DFT results

BaCa5Ga2O2 (space group I4/mmm) by r²SCAN (remark: doubtful: the cell and its end members may not have kept one structure) -> alloy formation enthalpy from the Pm-3m parent compounds Ca3GaO and Ba3GaO 35.84 meV per atom
anhydrite II (CaSO4), uniaxial [100] strain of +0.8% by LC-ωPBE -> theoretical minimum direct energy gap 14.36 eV
ordered MgSe0.2Te0.8 (space group I-4m2), biaxially strained by -3% in the (001) plane by GGA-PBEsol (remark: without LO-TO splitting) -> top zone-centre optical mode 306 cm^-1
V7Pt (space group I4/mmm) by r²SCAN+SOC -> E_form -0.3 eV atom⁻¹
BaMgPd2Zn2 (space group P-3m1), biaxially strained by +1% in the (11-20) plane by GGA-PBEsol (remark: without LO-TO splitting) -> top zone-centre optical mode 245 cm^-1
ordered MgS0.6Se0.4 (space group I-4m2) by r²SCAN -> E_form -1.6 eV atom⁻¹
NiB (space group Cmcm), uniaxially strained by -4.5% along [010], zero transverse strain by r²SCAN -> lowest zone-center optical phonon frequency (negative if imaginary) 232.2 cm^-1
Bi2As3P3S12 (space group Pm) by PET-MAD-S 1.6+D3(BJ) (machine-learned potential) -> E_form -0.2 eV atom⁻¹
AlBiO2 (space group C2/m) by GGA-PBEsol -> theoretical bandgap 0.0 eV
SnBr4 (space group P-43m), cell parameters taken from SnCl4 by HSE06+D3 -> theoretical bandgap 3.1 eV
YMg2SbO6 (space group R3), cell parameters taken from YCd2SbO6 by r²SCAN+D3(BJ) -> lowest zone-center optical phonon frequency (negative if imaginary) 145.2 cm^-1, mean electronic dielectric constant ε∞ 3.635, long-wavelength refractive index n∞ averaged over polarisation directions 1.907, birefringence (ne − no) -0.040
SnGeTe (space group P4/nmm) by DFT-LDA -> mean density of states in a window of roughly ±0.2 eV centred on EF 0.416 states/eV per atom